TiSnS4 (space group I-4), neutral Ti-on-Sn antisite, 30-atom cell, from the pure elements
functional: PET-MAD-S 1.6 (machine-learned potential)
remark: doubtful: it relaxed to a cell whose proportions differ from the given one's by over 8%
formation enthalpy: -2.5 eV

WSSe, neutral vacancy on the Se sublattice in a sheet, supercell of 36 atoms at an in-plane biaxial strain of -1%, chemical potentials of the pure elements
functional: r2SCAN+rVV10
remark: doubtful: it includes the strain energy of another functional's geometry
formation enthalpy: 2.5 eV

cubic AlIn3P4 (space group P-43m), neutral P self-interstitial, 32-atom cell, μi = μi(pure element)
functional: MACE-MPA-0 (machine-learned potential)
formation enthalpy: 2.2 eV

monoclinic Hf2Sn2S7Te (space group Cm), neutral vacancy on the S sublattice (site 3 of 5), 24-atom cell, μi = μi(pure element)
functional: BLYP
remark: doubtful: it includes the strain energy of another functional's geometry
formation enthalpy: 0.9 eV